Simulation summary

With LDA, we obtain for monoclinic (P21/c) HfO2 with Gd on 6.25% of the cation sites and Nb on 6.25% of the cation sites (stress-free, one quasi-random Hf28Gd2Nb2O64 cell) an average low-frequency dielectric constant at constant strain of 18.5, a minimum principal value of the static relative permittivity tensor at fixed strain of 14.8, a second-largest principal static permittivity at constant strain of 19.3 and a largest principal static dielectric constant at fixed strain of 21.3.
Calculations on tetragonal (P42/nmc) Hf0.5Zr0.5O2:Ga with Ga at a cation-site fraction of 12.5% and compensating V_O at an O-site fraction of 3.12% (σ = 0, single SQS configuration, Hf14Zr14Ga4O62) with PBEsol (remark: the same calculation in r2SCAN+rVV10 missed its lab check; the tetragonal cell is distorted, and is tetragonal only on average) yield an average low-frequency dielectric constant at constant strain of 30.4, a minimum principal value of the static relative permittivity tensor at fixed strain of 24.9, a second-largest principal static permittivity at constant strain of 30.6 and a largest principal static dielectric constant at fixed strain of 35.5.
With PBEsol, we obtain for rutile-type TiO2 with 1 Al and 1 Ta substituted on the Ti sublattice per 8-formula-unit cell (lowest-energy config. found, (110) film, -2% biaxial strain, SG Cm, ideal rutile axes a ≤ b, single-domain, 0 K, const. strain) (remark: the same calculation in r2SCAN+rVV10 missed its lab check; for one orientation of the dopants; the cell is polar, so this may be a frozen ferroelectric's response; undoped rutile TiO2 comes out much too soft) a ⟨εs⟩ of 63.1, a static dielectric constant perpendicular to the film of 92.5, an εs along a of 65.8, a b-axis static k value of 65.8 and a static εr along c of 57.9.
With PBEsol, we obtain for tin-doped monoclinic Hf0.5Zr0.5O2, S.G. P21/c, 6.25% cation-site doping, 3.12% of O sites vacant and uncompensated (σ = 0, single SQS configuration, Hf15Zr15Sn2O62) (remark: not checked against measurements) an average low-frequency dielectric constant at constant strain of 21.0, a mean optical dielectric constant of 5.37, a minimum principal value of the static relative permittivity tensor at fixed strain of 17.6, a second-largest principal static permittivity at constant strain of 21.9 and a largest principal static dielectric constant at fixed strain of 23.5.